Q: What does PBEsol on HSE06 geometries give for a substitutional Mn impurity at the Ti site in rutile TiO2 (charge 0, spin 3/2, about D2h symmetry, nucleus: Ti with 6 O at 1.93 to 1.99 Å, 2.93 Å from the atom with the most spin, mean of 2 alike) (remark: hardly checked against measurements for such a metal)?
A: The A_iso(⁴⁷Ti) is -2.56 MHz and the ⁴⁷Ti anisotropic hyperfine coupling b (A∥ = a + 2b) is -0.30 MHz.